Calculated properties

| crystal | symmetry | system | method | remark | result |
|---|---|---|---|---|---|
| dissociation of gaseous S₂F₁₀ into two SF₅ fragments | - | parent molecule: disulfur decafluoride | ωB97M-V//ωB97X-D3(BJ) | not checked against measurements | bond dissociation energy (BDE) at 0 K 1.63 eV |
| reaction Ir(C2H4)2Cp(g) + 9 NH3(g) → Ir(s) + 9 HCN(g) + 31/2 H2(g) | - | - | rev-vdW-DF2 | this method missed its lab check, putting depositions too far uphill | ZPE-uncorrected reaction energy (electronic energies only) 18.10 eV; Δ_rG at 200 °C, p_i = 1 bar for every gas 5.43 eV; Δ_rG at 300 °C, p_i = 1 bar for every gas 3.52 eV; Δ_rG at 400 °C, p_i = 1 bar for every gas 1.57 eV |
| 4H-SiC | P63mc | interstitial C next to interstitial H, in its lowest form at each charge | DD-r2SCAN | not checked against measurements | Ω_rel for q = +1 with E_F at the valence-band maximum 13.3 Å³; V_rel (q = +1, E_F = CBM) 13.8 Å³; formation energy shift per percent of tensile biaxial (001) strain, q = +1, at E_F = E_V -385 meV/%; strain derivative of the defect formation energy for uniaxial stress along [100] (tensile strain positive), charge state +1, E_F at the VBM, minimum over defect orientations -186 meV/%; formation energy change per unit tensile strain under [100] uniaxial stress, highest value over orientations, q = +1, E_F at the valence band maximum -88 meV/% |
| bare NiAl(110) | - | Si atom (bonded to O and 3 C) of intact adsorbed SiMe3(OMe), coverage 1.08 per nm² | r2SCAN ΔSCF on r2SCAN+rVV10 geometries | not checked against measurements | initial-state part of the Si 2p3/2 shift (relative to Si bonded to O and 3 C in gaseous SiMe3(OMe), after adding the adsorbate-free surface's work function) 1.83 eV |
| beta-Ga2O3 | C2/m | vacancy of O, on the O site with 3 Ga neighbours at a mean 1.91 Å, net spin 0 μB at charge +2 and 1 μB at charge +1, in a metastable form at charge +2 | HSE06 | one charge is never the lowest (negative U); one vibration describes it poorly; from an extrapolated curve; such barriers missed their lab check, and real ones can be far lower | E_b,n (classical, CC diagram, q = +2 before capture) 0.21 eV; non-radiative electron-capture barrier by Marcus theory, starting from charge state +2 0.12 eV |
| InGaZnO₄ (amorphous, quench rate = 3 K/ps) | - | In atom (neighbours O at 2.06, 2.13, 2.14, 2.14 and 2.31 Å; nearest metal Zn at 2.96 Å; 2.16 Å from the defect) at an O vacancy (charge +1; the missing O was bonded to 3 In; nearest metals In at 2.1 Å, In at 2.2 Å, In at 2.3 Å, Zn at 2.9 Å and Ga at 3.4 Å) | LAK on r2SCAN geometries | not checked against measurements; a learned potential made the glass; the isotropic part lacks core polarization; this form is never the stable one in HSE06 | ¹¹⁵In isotropic hyperfine coupling constant 622 MHz; principal value of A(¹¹⁵In) with the smallest magnitude 585 MHz; principal ¹¹⁵In hyperfine coupling constant of intermediate magnitude 588 MHz; largest-magnitude principal value of the ¹¹⁵In hyperfine tensor 692 MHz |
| F + Rh system (two neutral atoms in free space) | - | lowest electronic state found, relative to the separate atoms | scalar-relativistic Hartree-Fock | not checked against measurements | energy relative to the separated atoms at R = 0.2 Å 7661.3 eV; energy relative to the separated atoms at R = 0.25 Å 4749.2 eV; energy relative to the separated atoms at R = 0.3 Å 3090.1 eV; energy relative to the separated atoms at R = 0.35 Å 2109.5 eV; energy relative to the separated atoms at R = 0.4 Å 1501.7 eV; energy relative to the separated atoms at R = 0.45 Å 1098.6 eV |
| an isolated pair of neutral B and Cd atoms | - | lowest electronic state found, spin-unrestricted | scalar-relativistic r2SCAN | - | net number of unpaired electrons at 0.4 Å 1; net number of unpaired electrons at 0.45 Å 1; net number of unpaired electrons at 0.5 Å 3; net number of unpaired electrons at 0.6 Å 1; net number of unpaired electrons at 0.7 Å 1; net number of unpaired electrons at 0.8 Å 1 |
| gas-phase dissociative ionization e⁻ + SiMe(NCO) → Si(NCO)⁺ + CH3 + 2 e⁻ | - | - | B2GP-PLYP-D3(BJ)//ωB97X-D3(BJ) | not checked against measurements | thermochemical threshold E_th(0 K) 9.91 eV |
| W | #223 | substitutional Co atom, the lowest of the inequivalent sites | r²SCAN | not checked against measurements | impurity formation energy of Co with μ_Co = E_bulk(Co) 0.71 eV |
| indium zinc oxide (amorphous, 1 In per 1 Zn) | - | In atom (bonded to 6 O; 3.66 Å from the defect) at an O vacancy (charge +2; the missing O was bonded to 4 In; nearest metals In at 2.3 Å, In at 2.3 Å, In at 2.3 Å, In at 2.5 Å and In at 3.3 Å) | r²SCAN | such values missed their lab check, which had only other elements; a learned potential made the glass; the structure isn't a minimum in HSE06; includes a lasting rearrangement of the glass | C_Q (e²qQ/h) of ¹¹⁵In -144 MHz; EFG asymmetry parameter η 0.82 |
| hexagonal La2O3 | P-3m1 | interstitial H, charge +1, atom: O with 1 H at 0.98 Å and 6 La at 2.72 to 3.00 Å, 1.0 Å from the defect | PBEsol ΔSCF on r2SCAN geometries | such values missed their lab check | oxygen 1s core-electron binding energy minus its value at the same site in the defect-free lattice 2.67 eV; ΔE_B(O 1s) relative to the perfect-crystal O site average 2.41 eV |
| the intermediate in the aqueous cleavage of the Sc-O bond of Sc(OH)F(H2O)-OSc(OH)2(H2O) (a cluster model of Sc2O3) by HF with H3O⁺ | - | 3 further explicit waters, etchant at 1 mol/L, its parts already together, a path on which the metal first binds the new group; at this point: with the bond whole and a new group other than water on the metal | ωB97M-V/SMD//B3LYP-D4 | - | Wiberg bond order (WBO) of the scandium–oxygen bond to the leaving group 0.39; IAO-derived charge of the scandium center 1.44 e; net atomic charge of the leaving O from IAO population analysis -0.83 e |
| CH₃CH₂C(C)O on the (321) surface of molybdenum | - | - | rev-vdW-DF2 | this method missed its lab check | reaction energy to form it from the gases CH₄, H₂O and H₂ 1.64 eV |
| NbB₂ | #191 | vacancy-mediated Cu diffusion, on Nb's site, paired with a vacancy of Nb | HSE06 on r2SCAN geometries | not checked against measurements; a hybrid on so coarse a k-mesh is unreliable in a metal; activation energies built on it missed their lab check | migration barrier within the (001) plane 5.26 eV; highest saddle-point energy for solute jumps, relative to the most stable solute–vacancy pair 5.26 eV |
| gas-phase dissociative ionization e⁻ + HfCl2(OMe) → HfCl2 + OCH3⁺ (rearranged) + 2 e⁻ | - | - | B2GP-PLYP-D3(BJ)//ωB97X-D3(BJ) | not checked against measurements; spin-contaminated | thermochemical threshold E_th(0 K) 12.54 eV |